{"formula": "breakup of the free negative ion RhCl₃⁻ into RhCl₂⁻ and Cl fragments", "xc": "ωB97M-V//ωB97X-D3(BJ)", "remark": "not checked against measurements; a ground state's spin is unsure", "dissociation energy at 0 K [eV]": 2.80}
{"formula": "InGaZnO4", "sg": "P2/m", "case": "Al on Ga's site next to Al on Ga's site, Ga and Zn ordered in rows, charge 0, atom: O with 2 Al at 1.83 Å and 1 Zn at 2.02 Å, 1.8 Å from the defect", "xc": "HSE06 ΔSCF on r2SCAN geometries", "remark": "such values missed their lab check", "core-level O 1s binding-energy shift (relative to the same site in the perfect crystal) [eV]": -0.08, "core-level O 1s binding-energy shift (relative to the mean over O's sites in the perfect crystal) [eV]": 0.19}